Formula, Space group, System, Functional, Largest local d moment surviving at long times in the paramagnet [μ_B], Instantaneous d-shell moment (maximum over sites) [μ_B]
LiSr2RuO6, I4/m, "(100) surface, 10.9 Å film", PBEsol+DMFT, 1.342, 2.017
RbCuF3 (rubidium copper trifluoride), #140, "(1 0 0) slab, film 8.8 angstroms in thickness", PBEsol+DMFT, 0.959, 0.983